Simulation summary

compound & symmetry & theory & result \\
\hline
Cu1 O1 S1 Sb1 & R3m & PBE & lowest optical phonon at the zone centre (negative if imaginary) 63.54 cm⁻¹; mean electronic relative permittivity 10.32; long-wavelength refractive index (mean over directions) 3.212 \\
ordered Sn₀.₂₅Si₀.₇₅O₂ & P3m1 & MACE-MPA-0+D3(BJ) (machine-learned potential) & lowest optical phonon at the zone centre (negative if imaginary) -212.7 cm⁻¹ \\